Computed values

Q: What does r²SCAN+rVV10 give for the band of the in-plane vibration of H bonded to three Rh (the higher in wavenumber of 2 such; one mode per cell) at the reacting site before the step OMe* + H* → MeOH (earlier: MeOH dissociates at a bond to H) on Rh(111) (clean) (cell area 1.0 nm²) (remark: such values missed their lab check in r2SCAN+rVV10)?
A: The harmonic normal-mode frequency is 844 1/cm and the harmonic frequency of the deuterated isotopologue (D replacing H) is 598 1/cm.

Q: What does r²SCAN+rVV10 give for the band of the twist of BH2 bonded to C and Si (one mode per cell) at the reacting site after the step BH3(g) → BH2* + H* (at the two atoms of one dimer (bare Si and bare C)) on clean, 2×1-reconstructed (001) face of silicon (cell area 2.4 nm²) (remark: the product may have lower forms)?
A: The harmonic normal-mode frequency is 436 1/cm.